Simulation summary

According to DFT-r2SCAN, tetragonal Rh4Ga3Si (space group I4/mmm) has an interband ε2 averaged over 800–2500 nm of 17.
According to DFT-r2SCAN, orthorhombic Nb3InC (space group Cmcm) has an interband ε2 averaged over 800–2500 nm of 36.
According to DFT-r2SCAN, orthorhombic Y2CuGe (space group Amm2) has an interband ε2 averaged over 800–2500 nm of 24.
At the DFT-r2SCAN level, rhombohedral La4Zn3 (space group R-3m) shows an interband ε2 averaged over 800–2500 nm of 34.
At the DFT-r2SCAN level, Cu6Au5Sb (space group Immm) shows an interband ε2 averaged over 800–2500 nm of 51.
According to DFT-r2SCAN, trigonal SrAl2Sn2 (space group P-3m1) has an interband ε2 averaged over 800–2500 nm of 3.4.
At the DFT-r2SCAN level, Y3Au2Al7 (space group R-3m) shows an interband ε2 averaged over 800–2500 nm of 31.
At the DFT-r2SCAN level, tetragonal CaYCu4Si4 (space group P4/mmm) shows an interband ε2 averaged over 800–2500 nm of 21.
At the DFT-r2SCAN level, tetragonal Nd2CdGe2 (space group P4/mbm) shows an interband ε2 averaged over 800–2500 nm of 18.
At the DFT-r2SCAN level, monoclinic Ca3Hf2ZrAs6 (space group C2/m) shows an interband ε2 averaged over 800–2500 nm of 9.2.
At the DFT-r2SCAN level, orthorhombic Y5Pd4Ge6 (space group Immm) shows an interband ε2 averaged over 800–2500 nm of 22.
At the DFT-r2SCAN level, monoclinic Rh6PtGa (space group C2/m) shows an interband ε2 averaged over 800–2500 nm of 109.
At the DFT-r2SCAN level, orthorhombic Pt5Cu (space group Cmmm) shows an interband ε2 averaged over 800–2500 nm of 79.
At the DFT-r2SCAN level, BaSn3 (space group P63/mmc) shows an interband ε2 averaged over 800–2500 nm of 17.
At the r2SCAN+rVV10 level, orthorhombic CoNbTe5 (space group Cmcm) shows an interband ε2 averaged over 800–2500 nm of 21.
According to DFT-r2SCAN, tetragonal La2Cu3InSn4 (space group P-4m2) has an interband ε2 averaged over 800–2500 nm of 37.